Calculated properties

Task: estimate the GGA-PBEsol result for NaScPb2O6 (sodium scandium lead oxide) in No. 146 (biaxially strained by -0.5% in the (10-10) plane).
Answer: V/N 13.2 Å³/atom

Task: estimate the DFT-LDA result for intermetallic MoCu3 in No. 47 (remark: doubtful).
Answer: DOS near EF (about ±0.2 eV) 0.629 states/eV per atom

Q: What does r²SCAN+D3(BJ) give for H6O2ICl in R3m (-1% biaxial strain in the (0001) plane) (remark: without LO-TO splitting)?
A: The top zone-centre optical mode is 3025 cm-1.

Q: What does rVV10 give for InGa7Se6S2 in P3m1 (+2% uniaxial strain along [11-20])?
A: The min. optical phonon freq. at Γ (imag. as negative) is 11.94 cm-1.

Q: What does r²SCAN give for Cd5STe4 in R3m (remark: without LO-TO splitting)?
A: The top zone-centre optical mode is 267 cm-1.

Task: estimate the r²SCAN result for AgGa3As2Te2 in No. 115 (remark: doubtful: two programs disagree under PBEsol).
Answer: V/N 26.5 Å³/atom

Task: estimate the DD-RSH-CAM result for Sr2Ag2AsPO8 in No. 38 (ε_[010] = +2%, uniaxial).
Answer: calculated lowest direct bandgap 6.321 eV

Task: estimate the DFT-LDA result for Be3ZnO4 (beryllium zinc oxide) in No. 121.
Answer: V/N 7.7 Å³/atom